Within r2SCAN, Na2NiSe2 (C2/m) is found to have a formation enthalpy of -0.86 eV/atom.